Calculated properties

formula & space group & theory & result & expt. \\
\hline
CsLi2ScO3 & Ama2, No. 40 & r2SCAN meta-GGA & ρ 3.80 g/cc; signed distance to the hull of all other phases (positive above) 97 meV atom⁻¹; atomisation energy per atom 4.78 eV atom⁻¹ & - \\
CuAg3Au2 & C2/m, No. 12 & r2SCAN meta-GGA & ρ 13.14 g/cc; signed distance to the hull of all other phases (positive above) 42 meV atom⁻¹; atomisation energy per atom 3.23 eV atom⁻¹; electronic density of states at the Fermi level N(EF) 0.26 per eV per atom & - \\
W2AlB2 & Cmmm & r2SCAN meta-GGA & ρ 12.48 g/cc; signed distance to the hull of all other phases (positive above) 50 meV atom⁻¹; atomisation energy per atom 6.68 eV atom⁻¹; electronic density of states at the Fermi level N(EF) 0.31 per eV per atom & - \\
Y2TiN2Se2 & I4_1/acd, No. 142 & r2SCAN meta-GGA & ρ 5.62 g/cc; atomisation energy per atom 5.90 eV atom⁻¹ & - \\
ThP2O7 & Cmcm & r2SCAN meta-GGA & ρ 3.73 g/cc; atomisation energy per atom 6.23 eV atom⁻¹ & ThP2O7 (α, cubic, Pa-3): density 4.06 g/cm³ (powder) \\
CuAlP4 & P4_2/n, No. 86 & r2SCAN+rVV10 & ρ 3.16 g/cc; atomisation energy per atom 3.77 eV atom⁻¹; electronic density of states at the Fermi level N(EF) 0.304 per eV per atom & - \\
Sc4ZnSb5 & I4/m & r2SCAN+rVV10 & ρ 5.67 g/cc; signed distance to the hull of all other phases (positive above) 132 meV atom⁻¹; atomisation energy per atom 4.03 eV atom⁻¹; electronic density of states at the Fermi level N(EF) 0.40 per eV per atom & - \\
Sc3Hf11C13 & P2/m & r2SCAN meta-GGA & ρ 10.53 g/cc; signed distance to the hull of all other phases (positive above) 8 meV atom⁻¹; atomisation energy per atom 7.70 eV atom⁻¹; electronic density of states at the Fermi level N(EF) 0.18 per eV per atom & - \\
ZrSnS3 & R-3, No. 148 & r2SCAN+rVV10 & ρ 4.20 g/cc; signed distance to the hull of all other phases (positive above) 88 meV atom⁻¹; atomisation energy per atom 4.93 eV atom⁻¹ & ZrSnS3 (orthorhombic, Pnma): density 4.302 g/cm³ (calculated from X-ray cell) \\
cadmium monosulfide (CdS) & P6_3/mmc, No. 194 & r2SCAN+rVV10 & ρ 5.94 g/cc; atomisation energy per atom 2.86 eV atom⁻¹ & CdS (P63mc): density 4.82 g/cm³ (300 K); CdS (phase not stated): cohesive energy 132 kcal/mol (four-coordinate structure) \\
ordered Ta0.5Nb0.5C & P6_3/mmc, No. 194 & r2SCAN meta-GGA & ρ 11.09 g/cc; atomisation energy per atom 8.09 eV atom⁻¹; electronic density of states at the Fermi level N(EF) 0.174 per eV per atom & - \\
InZr2N3 & P-3m1, No. 164 & r2SCAN meta-GGA & ρ 6.50 g/cc; signed distance to the hull of all other phases (positive above) 146 meV atom⁻¹; atomisation energy per atom 5.96 eV atom⁻¹ & - \\
Y3ZrTiPt3 & P-31m, No. 162 & r2SCAN meta-GGA & ρ 9.59 g/cc; signed distance to the hull of all other phases (positive above) 57 meV atom⁻¹; atomisation energy per atom 5.97 eV atom⁻¹; electronic density of states at the Fermi level N(EF) 1.03 per eV per atom & - \\
Hf3NbSi6As2 & P-1 & r2SCAN meta-GGA & ρ 7.90 g/cc; signed distance to the hull of all other phases (positive above) 34 meV atom⁻¹; atomisation energy per atom 5.56 eV atom⁻¹; electronic density of states at the Fermi level N(EF) 0.17 per eV per atom & - \\
CuMgScS3 & R3m, No. 160 & r2SCAN meta-GGA & ρ 3.48 g/cc; signed distance to the hull of all other phases (positive above) 50 meV atom⁻¹; atomisation energy per atom 4.59 eV atom⁻¹ & - \\
PbSnSe2 & Amm2, No. 38 & vdW-DF3-opt2 & ρ 7.31 g/cc; signed distance to the hull of all other phases (positive above) 25 meV atom⁻¹ & - \\